zinc-blende GaAs (F-43m), Be on Ga's site next to Ga on As's site, charge -1, C3v symmetry / PBEsol at r2SCAN's lattice / mean distance from Be to 3 As neighbours (for the defect's Be, 64-site cell, one k-point): 2.217 Å
NbN (niobium mononitride) (P-6m2, No. 187), Li in an interstitial position / optB86b-vdW on r2SCAN geometries (remark: not checked against measurements) / solution energy (against bulk Li): 2.61 eV
amorphous indium-gallium oxide (3:1 In:Ga), O atom (bonded to 4 In; 3.61 Å from the defect) at an O vacancy (charge 0; the missing O was bonded to 3 In and 1 Ga; nearest metals In at 1.7 Å, In at 2.0 Å, Ga at 2.4 Å, In at 2.7 Å and In at 3.6 Å) / r2SCAN meta-GGA (remark: not checked against measurements; a learned potential made the glass; with the core hole its sign may differ) / initial-state O 1s binding-energy shift (relative to its element's mean in the defect-free film): 0.06 eV / initial-state O 1s binding-energy shift (relative to the same atom without the defect): -0.03 eV
amorphous In-Ga-Zn-O (In:Ga:Zn = 3:1:1), Zn atom (bonded to 5 O; 3.93 Å from the defect) at interstitial H (charge -1; as H on metal; nearest metals In at 1.8 Å, In at 2.3 Å, In at 2.7 Å, In at 3.0 Å and Ga at 3.2 Å) / LAK on r2SCAN geometries (remark: such values missed their lab check; a learned potential made the glass; usually not the lowest form at this charge) / quadrupole coupling C_Q of ⁶⁷Zn: -24.8 MHz
the reaction SiH4* → SiH3* + H* on Si-terminated NiSi2(111) precovered with 5.2 CH2CHCH2 per nm², 1.15 nm² cell / harmonic transition-state theory on rev-vdW-DF2 (remark: this method missed its lab check on clean surfaces' barriers; the layer has a lower arrangement that the search missed; the surface itself rearranges; the search may have missed a lower arrangement of the layer) / log10 of the reaction probability per collision from the gas (300 °C, if the layer doesn't block it): -13.2
hydroxylated (001) face of monoclinic-phase HfO2 bearing 7.6 bridging OH groups per square nanometer, Al atom (in CH3AlCl; bonded to C and Cl, and to 3 O of the surface) of the adsorbed product of the step O-H* + AlMe2Cl → O-AlMeCl* + CH4, surface coverage 0.95 nm⁻² / HSE06 ΔSCF on r2SCAN+rVV10 geometries (remark: not checked against measurements; the product may have lower forms) / core-level Al 2p3/2 binding-energy shift (relative to Al bonded to 2 C and Cl in gaseous AlMe2Cl): -1.87 eV
ordered In0.125Al0.875N (Cm, No. 8), Mn in an interstitial position, atomically ordered alloy / HSE06 hybrid DFT (remark: a lower state may be missing; this method missed its lab check) / highest stable charge: 3 e / lowest stable charge: 0.00 e
MoO2(acac)2 on Mo(321) bearing 7.8 O per square nanometre, 1.67 nm² cell, acac: acetylacetonate / rev-vdW-DF2 (remark: this method missed its lab check on clean surfaces) / adsorption energy (negative if bound): -3.55 eV
(Ba, Mo):ZrO2, antipolar orthorhombic Pbca, Ba/(all cations) = 6.25%, Mo/(all cations) = 6.25%, zero stress, one Zr28Ba2Mo2O64 special quasirandom structure (SQS) / DFT-LDA (remark: not checked against measurements) / shortest edge of the pseudocubic cell: 5.037 Å / middle edge of the pseudocubic cell: 5.075 Å / longest edge of the pseudocubic cell: 5.226 Å
the reaction CH2CHCH2* + O* → CH2CHCH* + OH* on Pt(111) / harmonic transition-state theory on RPBE//rev-vdW-DF2 / log10 of the forward rate constant in s⁻¹ (200 °C, per site at unit coverages): -0.6 / log10 of the forward rate constant in s⁻¹ (300 °C, per site at unit coverages): 1.9 / log10 of the forward rate constant in s⁻¹ (400 °C, per site at unit coverages): 3.7 / log10 of the backward rate constant in s⁻¹ (300 °C, per site at unit coverages): 2.9
bixbyite indium(III) oxide (Ia-3, No. 206), F–Mo defect pair (F_i–Mo_In), charge +1, spin 1/2, on the In site with 6 O at a mean 2.19 Å, about C1 symmetry, nucleus: In with 6 O at 2.17 to 2.31 Å, 3.75 Å from the atom with the most spin / r2SCAN on HSE06 geometries / quadrupole coupling eQVzz/h of ¹¹⁵In: 171 MHz / net spin on the atom (in its Voronoi cell): 0.005 electrons
substitutional Al on an In site with added F near the amorphous HfO2/amorphous In2O3 interface, 0.3 Å into the a-In2O3 from interface 1 / HSE06 hybrid DFT (remark: one site in one model; the glass itself may hold the carrier; the passivant doesn't stay bonded at the defect; includes a wider rearrangement of the stack; involves a charge at which the stack's own anions bond to each other; its depth differs with its charge; this method missed its lab check) / transition level above valence band of amorphous In2O3 (+1/0): 0.62 eV
amorphous indium-gallium oxide (1:1 In:Ga), O atom (bonded to 2 In and 2 Ga; 3.83 Å from the defect) at an O vacancy (charge 0; the missing O was bonded to 2 In and 2 Ga; nearest metals In at 2.0 Å, Ga at 2.0 Å, Ga at 2.4 Å, In at 2.9 Å and In at 3.4 Å) / HSE06 on r2SCAN geometries (remark: such values missed their lab check; a learned potential made the glass) / quadrupole coupling C_Q of ¹⁷O: -3.34 MHz
interstitial H near the Si3N4/GaN interfaces on both polar faces, site in GaN, distance to interface 1 = 2.3 Å, GaN(0001) of Ga polarity next to Si3N4, q = +1: bound to 1 N, q = -1: bound to 2 Ga / HISS (remark: one site in one model; the same calculation in HSE06 missed its lab check) / transition level above valence band of GaN (+1/-1): 3.30 eV
V_O–N complex near the a-HfO2/a-SiO2 interface, 0.8 Å into the a-SiO2 from interface 1 / HSE06 hybrid DFT (remark: one site in one model; not checked against measurements) / binding energy (positive if bound) relative to a free N atom (charge +1 before and after): 4.24 eV / binding energy (positive if bound) relative to a free N atom (charge 0 before and after): 5.00 eV / binding energy (positive if bound) relative to a free N atom (Fermi level at mid-gap of amorphous HfO2): 6.06 eV / binding energy (positive if bound) relative to a free N atom (Fermi level at the CBM of amorphous HfO2): 8.83 eV
reaction AlH(CH3)2* → Al(CH3)2* + H* on Al-terminated θ-CuAl2(001) precovered with 2.2 Me-amd per nm², 1.83 nm² cell, Me-amd: N,N'-dimethylacetamidinate / rev-vdW-DF2 (remark: this method puts whole depositions too far uphill; the layer has a lower arrangement that the search missed) / reaction energy (each species adsorbed separately): 0.49 eV